Simulation summary

Calculations on CrVAsO<sub>6</sub> (space group P4<sub>2</sub>nm) (at 600 K) with r2SCAN+U yield a wavenumber below which vibrational modes carry 50% of the heat current of 102 cm⁻¹ and a wavenumber below which vibrational modes carry 90% of the heat current of 288 cm⁻¹.

Calculations on Sm<sub>3</sub>SbO<sub>3</sub> (space group C2/m) (at 600 K) with DFT-r2SCAN yield a wavenumber below which vibrational modes carry 50% of the heat current of 46 cm⁻¹ and a wavenumber below which vibrational modes carry 90% of the heat current of 138 cm⁻¹.

With DFT-r2SCAN, we obtain for AgSnTeO<sub>6</sub> (space group C2/c) (at 600 K) a wavenumber below which vibrational modes carry 50% of the heat current of 58 cm⁻¹ and a wavenumber below which vibrational modes carry 90% of the heat current of 167 cm⁻¹.

Calculations on Mn<sub>2</sub>ZrSnO<sub>6</sub> (space group R3) (at 600 K) with r2SCAN+U yield a wavenumber below which vibrational modes carry 50% of the heat current of 65 cm⁻¹ and a wavenumber below which vibrational modes carry 90% of the heat current of 188 cm⁻¹.

Calculations on La2MgZrO6 (space group P21/c) (at 600 K) with DFT-r2SCAN yield a wavenumber below which vibrational modes carry 50% of the heat current of 50 cm⁻¹ and a wavenumber below which vibrational modes carry 90% of the heat current of 204 cm⁻¹.

With DFT-r2SCAN, we obtain for Al<sub>3</sub>O<sub>4</sub>F (space group Cc) (at 300 K) a wavenumber below which vibrational modes carry 50% of the heat current of 128 cm⁻¹ and a wavenumber below which vibrational modes carry 90% of the heat current of 313 cm⁻¹.

Calculations on Mn<sub>3</sub>TeO<sub>6</sub> (space group R-3) (at 600 K) with r2SCAN+U yield a wavenumber below which vibrational modes carry 50% of the heat current of 62 cm⁻¹ and a wavenumber below which vibrational modes carry 90% of the heat current of 161 cm⁻¹.

With r2SCAN+U, we obtain for MgNi2O4 (space group I41/a) (at 300 K) a wavenumber below which vibrational modes carry 50% of the heat current of 88 cm⁻¹ and a wavenumber below which vibrational modes carry 90% of the heat current of 207 cm⁻¹.

Calculations on LiZnPS<sub>4</sub> (space group I-4) (at 600 K) with DFT-r2SCAN yield a wavenumber below which vibrational modes carry 50% of the heat current of 42 cm⁻¹ and a wavenumber below which vibrational modes carry 90% of the heat current of 73 cm⁻¹.

Calculations on PdAlCrO6 (space group P42nm) (at 600 K) with DFT-r2SCAN yield a wavenumber below which vibrational modes carry 50% of the heat current of 99 cm⁻¹ and a wavenumber below which vibrational modes carry 90% of the heat current of 239 cm⁻¹.

With r2SCAN+rVV10, we obtain for Ca<sub>5</sub>Bi<sub>3</sub>F (space group I4/mcm) (at 300 K) a wavenumber below which vibrational modes carry 50% of the heat current of 32 cm⁻¹ and a wavenumber below which vibrational modes carry 90% of the heat current of 136 cm⁻¹.

Calculations on YCuS<sub>2</sub> (space group Pnma) (at 300 K) with DFT-r2SCAN yield a wavenumber below which vibrational modes carry 50% of the heat current of 40 cm⁻¹ and a wavenumber below which vibrational modes carry 90% of the heat current of 119 cm⁻¹.

With DFT-r2SCAN, we obtain for Y<sub>2</sub>O<sub>3</sub> (space group R-3c) (at 600 K) a wavenumber below which vibrational modes carry 50% of the heat current of 71 cm⁻¹ and a wavenumber below which vibrational modes carry 90% of the heat current of 191 cm⁻¹.

With r2SCAN+rVV10, we obtain for Sr5Ca3Te8 (space group R-3m) (at 600 K) a wavenumber below which vibrational modes carry 50% of the heat current of 48 cm⁻¹ and a wavenumber below which vibrational modes carry 90% of the heat current of 90 cm⁻¹.

With DFT-r2SCAN, we obtain for La<sub>3</sub>YO<sub>6</sub> (space group Ia-3) (at 300 K) a wavenumber below which vibrational modes carry 50% of the heat current of 45 cm⁻¹ and a wavenumber below which vibrational modes carry 90% of the heat current of 105 cm⁻¹.

With r2SCAN+U, we obtain for Ca<sub>3</sub>Mn<sub>2</sub>Si<sub>4</sub>O<sub>14</sub> (space group C2/c) (at 300 K) a wavenumber below which vibrational modes carry 50% of the heat current of 71 cm⁻¹ and a wavenumber below which vibrational modes carry 90% of the heat current of 313 cm⁻¹.

With DFT-r2SCAN, we obtain for Er2Cu(SO4)2(TeO3)2 (space group P-1) (at 600 K) a wavenumber below which vibrational modes carry 50% of the heat current of 47 cm⁻¹ and a wavenumber below which vibrational modes carry 90% of the heat current of 395 cm⁻¹.

Calculations on Pr2Te4O11 (space group C2/c) (at 600 K) with DFT-r2SCAN yield a wavenumber below which vibrational modes carry 50% of the heat current of 38 cm⁻¹ and a wavenumber below which vibrational modes carry 90% of the heat current of 172 cm⁻¹.

Calculations on ScAlCr<sub>2</sub>O<sub>6</sub> (space group R3) (at 300 K) with r2SCAN+U yield a wavenumber below which vibrational modes carry 50% of the heat current of 101 cm⁻¹ and a wavenumber below which vibrational modes carry 90% of the heat current of 246 cm⁻¹.

Calculations on MgZnGeO<sub>4</sub> (space group P4<sub>1</sub>22) (at 600 K) with DFT-r2SCAN yield a wavenumber below which vibrational modes carry 50% of the heat current of 62 cm⁻¹ and a wavenumber below which vibrational modes carry 90% of the heat current of 128 cm⁻¹.

Calculations on Ba<sub>2</sub>SrSc<sub>2</sub>O<sub>6</sub> (space group I4/mmm) (at 300 K) with DFT-r2SCAN yield a wavenumber below which vibrational modes carry 50% of the heat current of 69 cm⁻¹ and a wavenumber below which vibrational modes carry 90% of the heat current of 346 cm⁻¹.

With DFT-r2SCAN, we obtain for Zr<sub>2</sub>Pt<sub>2</sub>GaBi (space group I-42d) (at 600 K) a wavenumber below which vibrational modes carry 50% of the heat current of 43 cm⁻¹ and a wavenumber below which vibrational modes carry 90% of the heat current of 92 cm⁻¹.

Calculations on GaAlP2 (space group P-4m2) (at 300 K) with DFT-r2SCAN yield a wavenumber below which vibrational modes carry 50% of the heat current of 62 cm⁻¹ and a wavenumber below which vibrational modes carry 90% of the heat current of 165 cm⁻¹.

Calculations on Fe<sub>14</sub>O<sub>15</sub> (space group P-1) (at 300 K) with r2SCAN+U yield a wavenumber below which vibrational modes carry 50% of the heat current of 67 cm⁻¹ and a wavenumber below which vibrational modes carry 90% of the heat current of 167 cm⁻¹.